Simulation summary

Calculations on the (110) surface of Al2NP (Pmc21) (9.0 Å film) with HISS (remark: doubtful: it includes the strain energy of another functional's geometry) yield a specific surface energy of 0.96 J/m^2.
With HSE06 hybrid DFT, we obtain for a neutral La vacancy defect in La$_2$Cu$_3$ZnAl$_4$ (P$\bar{4}$m2) (30 atoms per supercell) a near-Fermi-level density of states (DOS, window half-width ≈ 0.4 eV) of 0.426 states/eV per atom.
With r²SCAN+D3(BJ)+SOC, we obtain for the neutral La self-interstitial in LaZrGe (P4/nmm) (24-atom host supercell, chemical potentials taken from the elemental phases) (remark: doubtful: it includes the strain energy of another functional's geometry) a formation energy of 1.44 eV.
With r²SCAN+D3(BJ), we obtain for Ga$_5$N$_2$As$_2$Sb (R3m) an enthalpy of formation of -0.08 eV per atom.
Calculations on a Sb substitutional on Sn in ScZr$_3$Sn$_2$ (P$\bar{4}$m2) (1 of 8 replaced) with r2SCAN meta-GGA yield an a-axis lattice constant of 4.174 angstrom, a c lattice constant of 7.924 angstrom, an average distance from the dopant site to its 9 nearest neighbors of 3.009 angstrom and a relative change in volume per atom of -0.329 %.
Calculations on a 2D form of W$_3$MoS$_7$Se (Pm) (1-layer) with DFT-LDA (remark: doubtful) yield a conduction band minimum below the vacuum level of 4.15 eV.
Calculations on a neutral Fe vacancy defect in Ca$_3$FeN$_3$ (P6$_3$/m) (28-atom host supercell, chemical potentials taken from the elemental phases) with HSE06 hybrid DFT (remark: doubtful: it includes the strain energy of another functional's geometry) yield a formation energy of 3.90 eV.
With HSE12s, we obtain for the (11-20) surface of CoPd (P-6m2) (4.0 Å film) a magnetic moment per atom of 1.23 μB/atom.
With PET-MAD-S 1.6 (machine-learned potential), we obtain for Na substituting for Ca in Ca2Pt3CuGa4 (P-4m2) (1 in 8) a substitutional energy of 1.45 eV.
Calculations on Ta$_3$NbSn$_8$ (P422) with HSE06 hybrid DFT yield a calculated electronic band gap of 0.00 eV.
With AM05, we obtain for Ti$_3$CrCuTe$_8$ (R3m) a magnetic moment per atom of 0.23 μB/atom.
With HSE12s, we obtain for a (001)-oriented film of PtPd$_8$Sn$_2$ (thickness: approx. 12 Å, indexing: ordered cell) a near-Fermi-level density of states (DOS, window half-width ≈ 0.2 eV) of 0.315 states/eV per atom.
With r2SCAN meta-GGA, we obtain for the (010) Rh$_5$Sn surface (C2/m) (7.8 Å thin film) a near-Fermi-level density of states (DOS, window half-width ≈ 0.2 eV) of 1.530 states/eV per atom.
Calculations on the (100) CoPt$_4$Ni$_4$ surface (I4/mmm) (4.0 Å thin film) with HISS (remark: doubtful: it includes the strain energy of another functional's geometry) yield a specific surface energy of 1.79 J/m^2.
Calculations on the (010) SnZnO$_2$ surface (Pm) (15.3 Å thin film) with HSE03 yield an ionization potential of 4.57 eV.
Calculations on Rb$_5$CuBiSb (R3m) with PET-OMat-S+D3(BJ) (machine-learned potential) yield an enthalpy of formation of -0.28 eV per atom.
Calculations on the (100) LuZnSn$_2$ surface (P4/nmm) (8.5 Å thin film) with vdW-DF2 yield a near-Fermi-level density of states (DOS, window half-width ≈ 0.2 eV) of 0.545 states/eV per atom.
With HSE06 hybrid DFT, we obtain for Ca substituting for In in InS (Pnnm) (1 in 16) an a-axis lattice constant of 4.608 angstrom, a cell length b of 10.85 angstrom, a c lattice constant of 3.986 angstrom, an average distance from the dopant site to its 4 nearest neighbors of 2.826 angstrom and a relative change in volume per atom of -2.355 %.
With DFT (PBEsol), we obtain for the (001) surface of Fr2SnI4 (I4/mmm) (9.6 Å film) a specific surface energy of 0.07 J/m^2.
With HSE06+D3, we obtain for a 2D form of TiSnPtS$_6$ (R3) (1-layer) (remark: doubtful) a cleavage energy of 0.25 J/m^2.
With r2SCAN meta-GGA, we obtain for VMoSiGe$_3$ (Cm) an atomic volume of 14.3 Å³ per atom.
Calculations on Na$_2$ScO$_6$I (R$\bar{3}$) with r²SCAN+D3(BJ) (remark: doubtful) yield a hole effective mass (harmonic mean over directions) of 3.436 m_e.
With SevenNet-0 (machine-learned potential), we obtain for an In substitutional on Sn in Mg$_7$Sn (I4/mmm) (1 of 9 replaced) a substitutional energy of 0.11 eV.
With r²SCAN+D3(BJ), we obtain for HfZrVTe$_6$ (R3) a near-Fermi-level density of states (DOS, window half-width ≈ 0.4 eV) of 0.458 states/eV per atom, an electron spin polarization in an energy window around E$_F$ of 54.34 % and a highest spin moment of any atom of 2.037 μ_B.